Simulation summary

V2MoRu3 (P4/mmm), neutral Mo vacancy (Vac(Mo)), 24-atom cell, from the pure elements
functional: r²SCAN
formation energy: 2.08 eV

Au3Al2 (R-3m), neutral Al-on-Au antisite (AlAu) (12-fold site), 35-atom cell, Au-rich
functional: PBEsol
formation energy: 0.58 eV

Ba8Pd3Cu (R-3m), neutral Pd vacancy (VPd), 24-atom cell, from the pure elements
functional: r²SCAN+D3(BJ)-ATM+SOC
remark: doubtful: it includes the strain energy of another functional's geometry
formation energy: 1.22 eV

TaMo2 (P4/mmm), neutral Mo vacancy (next to 10 Mo and 4 Ta), 24-atom cell, Ta-rich
functional: r²SCAN+rVV10
remark: doubtful: it includes the strain energy of another functional's geometry
formation energy: 3.65 eV

In2Al5As7 (Cm), neutral In-on-As antisite (InAs) (site 7 of 7), 42-atom cell, from the pure elements
functional: PET-OMat-S (machine-learned potential)
formation energy: 2.95 eV

CaYPd6 (P-6m2), neutral native Y interstitial (Y(i)), 24-atom cell, from the pure elements
functional: PET-MAD-S 1.6 (machine-learned potential)
remark: doubtful: the cell, or its vacuum, may be too small for this result
formation energy: 1.78 eV

K4PtP2 (R-3m), neutral Pt-on-P antisite (PtP), 28-atom cell, from the pure elements
functional: HSE06
remark: doubtful: it includes the strain energy of another functional's geometry
formation energy: 1.65 eV

Zr3S4Te2 (P3m1), neutral Zr vacancy (VZr) (site 2 of 3), 36-atom cell, from the pure elements
functional: r²SCAN
remark: doubtful: it includes the strain energy of another functional's geometry
formation energy: 5.20 eV

WMn2Si (P4/mmm), neutral Mn-on-Si antisite (MnSi), 32-atom cell, from the pure elements
functional: r²SCAN+rVV10
formation energy: 0.79 eV

MgCdSTe (Pmm2), neutral S vacancy (VS), 32-atom cell, from the pure elements
functional: optB88-vdW
remark: doubtful: it includes the strain energy of another functional's geometry
formation energy: 3.36 eV

Nb2PtSi2 (C2/m), neutral Pt vacancy (VPt), 30-atom cell, from the pure elements
functional: PBEsol
formation energy: 1.70 eV

Ga6Al2P7Sb (P1), neutral P vacancy (VP) (site 5 of 7), 32-atom cell, from the pure elements
functional: MACE-MPA-0+D3(BJ) (machine-learned potential)
formation energy: 2.60 eV

NbMoSeTe3 (P3m1), neutral Mo-on-Se antisite, 24-atom cell, from the pure elements
functional: rVV10
formation energy: 4.15 eV

Ba2GaNbO6 (P4/mmm), neutral Nb-on-Ga antisite (NbGa), 40-atom cell, from the pure elements
functional: r²SCAN-L
remark: doubtful: it includes the strain energy of another functional's geometry
formation energy: -2.69 eV

YAg9Bi2 (P-1), neutral Ag vacancy (VAg) (site 3 of 3), 36-atom cell, from the pure elements
functional: r²SCAN
formation energy: 0.51 eV

YbBi2O4I (P4/mmm), neutral Bi vacancy (VBi), 32-atom cell, from the pure elements
functional: MACE-MPA-0 (machine-learned potential)
formation energy: 6.67 eV

WTi8CrC10 (C2/m), neutral Cr-on-Ti antisite (site 3 of 4), 40-atom cell, from the pure elements
functional: r²SCAN+rVV10
remark: doubtful: it includes the strain energy of another functional's geometry
formation energy: 2.44 eV

LaYFe2CGe2 (Cm), neutral H interstitial, 28-atom cell, from the pure elements
functional: r²SCAN
formation energy: -0.09 eV

SnSi6 (C2/m), neutral Si vacancy (site 6 of 6), 42-atom cell, Sn-rich
functional: PET-OMAD-S (machine-learned potential)
formation energy: 1.64 eV

IrCuB (Fdd2), neutral Ir-on-B antisite (IrB), 24-atom cell, from the pure elements
functional: PET-OMat-S (machine-learned potential)
formation energy: 4.25 eV

Sc5AlN6 (Cmmm), neutral Li interstitial (Li(i)), 24-atom cell, from the pure elements
functional: r²SCAN
formation energy: 2.74 eV

VFeSb (P63/mmc), neutral Sb vacancy (Vac(Sb)), 36-atom cell, from the pure elements
functional: r²SCAN
remark: doubtful
formation energy: -4.77 eV

Sn4PtS9Se (P3m1), neutral Sn-on-S antisite (SnS) (site 5 of 9), 45-atom cell, from the pure elements
functional: optPBE-vdW
remark: doubtful: it includes the strain energy of another functional's geometry
formation energy: 1.60 eV

Cs2NbClI5 (I4mm), neutral I vacancy (VI) (site 2 of 2), 36-atom cell, from the pure elements
functional: PBEsol
formation energy: 1.77 eV

YAu2Al3 (P6/mmm), neutral Al vacancy (VAl), 54-atom cell, from the pure elements
functional: PBEsol
remark: doubtful
formation energy: 0.82 eV

TiCoPtAl (R3m), neutral Ti vacancy (VTi), 32-atom cell, from the pure elements
functional: r²SCAN+rVV10
formation energy: 4.01 eV

LaSc5Rh4 (P4/mmm), neutral Rh vacancy (VRh) (site 1 of 2), 40-atom cell, from the pure elements
functional: r²SCAN
formation energy: 2.60 eV

ScIr2In (Fm-3m), neutral Sc-on-In antisite, 32-atom cell, from the pure elements
functional: vdW-DF3-opt2
formation energy: -1.71 eV

MgTiPd14 (P4/mmm), neutral Pd vacancy (VPd) (site 1 of 5), 32-atom cell, from the pure elements
functional: PET-OMAD-S (machine-learned potential)
formation energy: 1.32 eV

Si4C (Imm2), neutral Cu interstitial (Cu(i)), 30-atom cell, C-rich
functional: LDA
remark: doubtful: it includes the strain energy of another functional's geometry
formation energy: 1.28 eV

Cu6MoO8 (Pm-3), neutral Mo-on-Cu antisite (MoCu), 30-atom cell, from the pure elements
functional: r²SCAN
remark: doubtful: the cells may be in different spin or electronic states, so their differences needn't come from the stated change
formation energy: -1.19 eV

AgGa6 (P4/mmm), neutral Ga vacancy (VGa) (8-fold site), 28-atom cell, Ga-rich
functional: SevenNet-l3i5 (machine-learned potential)
formation energy: 0.25 eV